| Formula | Space group | Case | Method | Remark | Result |
|---|---|---|---|---|---|
| RuGa₂(0 0 1) surface | Fddd | slab thickness = 13.0 Å | DFT-LDA | - | vacuum work function 4.69 eV |
| BaI4 | P-1 | (100) surface, 11.5 Å film | MS1 | - | IP 6.16 eV |
| Au₅Ag₆Ga(0 0 1) surface | Immm | slab thickness = 17.9 Å | r2SCAN meta-GGA | - | vacuum work function 4.53 eV |
| YWN₃(0 1 0) surface | C2/m | slab thickness = 5.3 Å | r2SCAN meta-GGA | - | EA 4.40 eV |
| HfP2O6F2 | P-3m1 | sheet, 1 layer | r²SCAN+D3(BJ)-ATM | - | calculated minimum vertical band gap 5.569 eV |
| Pd3Ni2 | C2/c | - | MEAM (force field) | - | average volume per atom 13.5 Å3/atom |
| Ti4TaAl5 | P4/mmm | (101) surface, 8.3 Å film | AM05 | doubtful: it includes the strain energy of another functional's geometry | surface formation energy 2.34 J/m2 |
| Ga₃Al₂P₄Sb(0 1 0) surface | Cm | slab thickness = 7.9 Å | MS1 | doubtful: it includes the strain energy of another functional's geometry | surface formation energy 0.78 J/m2 |
| Al7P2AsSb4 | R3m | - | r²SCANh | - | calculated largest E_g near the Fermi energy 1.240 eV; calculated energy separation between the highest filled and lowest empty states 1.240 eV |
| NbS | P3̄m1 | zirconium substitutional on niobium, sublattice concentration 1/18 | r²SCAN+SOC | - | DOS near E_F (about ±0.4 eV) 0.595 states/eV per atom |
| InNiGe | F-43m | (110) surface, 6.3 Å film | PET-OMat-S (machine-learned potential) | - | surface formation energy 0.83 J/m2 |
| La₇NdRh₂Ag₆ | Fmm2 | - | DFT (PBEsol) | - | ρ 7.835 g/cm³; average nearest-neighbor distance ⟨d_NN⟩ 2.933 angstrom; mean nearest-neighbor distance d_NN(La) 2.998 angstrom; mean nearest-neighbor distance d_NN(Nd) 2.816 angstrom |